## KInTe<sub>2</sub> (space group I4/mcm, tetragonal), non-spin-polarized
r2SCAN+rVV10 results
modulus of rigidity (G): 14 GPa
Young's modulus E: 34.5 GPa

## Ba<sub>5</sub>Nb<sub>2</sub>O<sub>9</sub>(O<sub>2</sub>) (space group C2/c, monoclinic)
r2SCAN results
modulus of rigidity (G): 39 GPa
Young's modulus E: 100 GPa

## Ta<sub>3</sub>MnPt<sub>12</sub> (space group Im-3m, cubic)
r2SCAN results
modulus of rigidity (G): 112 GPa
Young's modulus E: 296 GPa

## Ti5Si2Sb (space group I4/mcm)
PBEsol results
modulus of rigidity (G): 84 GPa
Young's modulus E: 210 GPa

## ErNi3Al9 (space group R32, No. 155)
r2SCAN results
modulus of rigidity (G): 87 GPa
Young's modulus E: 208 GPa

## MgAl2SiN4 (space group I-42m)
r2SCAN+rVV10 results
modulus of rigidity (G): 120 GPa
Young's modulus E: 300 GPa

## Gd<sub>3</sub>Rh<sub>2</sub>Tl<sub>3</sub> (space group P-62m, hexagonal)
r2SCAN results
modulus of rigidity (G): 30 GPa
Young's modulus E: 81 GPa

## CuMgInTe3 (space group C2221)
r2SCAN+rVV10 results
modulus of rigidity (G): 18 GPa
Young's modulus E: 47 GPa

## Lu<sub>7</sub>Nb<sub>8</sub>WC<sub>16</sub> (space group P-1, triclinic)
r2SCAN results
modulus of rigidity (G): 181 GPa
Young's modulus E: 431 GPa

## HfTiN (space group Cmmm)
r2SCAN results
modulus of rigidity (G): 114 GPa
Young's modulus E: 289 GPa

## Pb2Mg(BO3)2 (space group C2/m)
r2SCAN results
modulus of rigidity (G): 24 GPa
Young's modulus E: 65 GPa

## Ca<sub>2</sub>Rh<sub>2</sub>As (space group C2/c, monoclinic)
r2SCAN results
modulus of rigidity (G): 33 GPa
Young's modulus E: 88 GPa

## NiS<sub>2</sub>O<sub>6</sub>F<sub>2</sub> (space group P-3, trigonal)
r2SCAN+U+rVV10 results
modulus of rigidity (G): 22 GPa
Young's modulus E: 51 GPa

## Sc<sub>6</sub>AsS<sub>3</sub> (space group P2<sub>1</sub>/m, monoclinic)
r2SCAN results
modulus of rigidity (G): 49 GPa
Young's modulus E: 125 GPa

## InAl<sub>2</sub>Sb<sub>3</sub> (space group Cc, monoclinic)
r2SCAN+rVV10 results
modulus of rigidity (G): 29 GPa
Young's modulus E: 73 GPa

## MgCd2ZnO4 (space group Imma)
r2SCAN+rVV10 results
modulus of rigidity (G): 68 GPa
Young's modulus E: 179 GPa

## DyCoB (space group P4/nmm, tetragonal)
r2SCAN+rVV10 results
modulus of rigidity (G): 69 GPa
Young's modulus E: 168 GPa

## Ni3Rh2 (space group R-3m)
r2SCAN results
modulus of rigidity (G): 120 GPa
Young's modulus E: 308 GPa

## YMnB (space group Cmcm, orthorhombic)
r2SCAN results
modulus of rigidity (G): 58 GPa
Young's modulus E: 138 GPa

## CaSbO<sub>3</sub> (space group R3, rhombohedral)
r2SCAN results
modulus of rigidity (G): 44 GPa
Young's modulus E: 112 GPa

## Be<sub>15</sub>TlGe<sub>16</sub>P<sub>32</sub> (space group P-4, tetragonal)
r2SCAN results
modulus of rigidity (G): 60 GPa
Young's modulus E: 148 GPa

## YCr(BO3)2 (space group R-3)
r2SCAN+rVV10 results
modulus of rigidity (G): 78 GPa
Young's modulus E: 206 GPa

## W<sub>3</sub>Al<sub>2</sub>Si<sub>4</sub> (space group C2, monoclinic)
r2SCAN results
modulus of rigidity (G): 155 GPa
Young's modulus E: 376 GPa

## GdRhTe (space group P63mc)
r2SCAN results
modulus of rigidity (G): 28 GPa
Young's modulus E: 77 GPa